Calculated properties

Formula & Symmetry & Functional & Remark & Result \\
\hline
rhombohedral Ba2PdGa intermetallic & #160 & r2SCAN+rVV10 & - & quadrupole coupling size (Ga) 20.9 MHz; highest NQR line (Ga) 10.4 MHz \\
orthorhombic La2PdGa3 intermetallic & #69 & r2SCAN & - & volume 23.5 Å³ per atom \\
CaZn6Al & P4/mmm & r2SCAN & - & states at the Fermi level per eV per atom of its element (Ca 3d) 0.51; states at the Fermi level per eV per atom of its element (Zn 3d) 0.008; states at the Fermi level per eV per atom of its element (Al 3p) 0.51 \\
monoclinic CoLi2O8S2 & - & r2SCAN+U & - & hole mass (along b) 4.3 m_e; hole mass (at 8° from c) 5.4 m_e; hole mass (at 8° from the normal to the bc plane) 7.9 m_e \\
tetragonal strontium magnesium palladium antimonide (Sr2MgPd3Sb4) & #115 & r2SCAN & - & states at the Fermi level 0.36 per eV per atom \\
cubic Y2IrAg intermetallic & #225 & r2SCAN & - & formation energy -0.63 eV per atom \\
tetragonal calcium palladium zinc silicide (CaPdZnSi2) & #119 & r2SCAN & - & unscreened plasma energy of free electrons 5.24 eV; least unscreened plasma energy over polarisations 5.11 eV; lowest plasmon 15.30 eV; sunlight absorbed by an opaque piece 47 %; daylight through a 10 nm film 38 %; width of hyperbolic range 0.00 eV \\
tetragonal Mn6FePt intermetallic & #123 & r2SCAN & - & shear modulus 66.7 GPa; Young's modulus 166 GPa; Poisson ratio 0.25; density 8.59 g/cm³; hydrostatic bulk modulus 110 GPa; universal anisotropy index 2.2 \\
La3Cu9Ga2 & Immm & r2SCAN & - & colour CIELAB (L*) 82; colour CIELAB (a*) 1; colour CIELAB (b*) 6; colour CIELAB (C*) 6 \\
monoclinic sodium erbium plutonium sulfide (Na3Er2PuS6) & #12 & r2SCAN & 4f levels left out & energy above hull 3 meV/atom; density 5.12 g/cm³; net moment without 4f moments 0.00 μB per formula unit \\
Ca2PtGa12 & P4/mmm & r2SCAN & - & calculated band gap 0.00 eV \\
triclinic FePtCl6·6H2O & #2 & HSE06 & - & calculated band gap 1.58 eV \\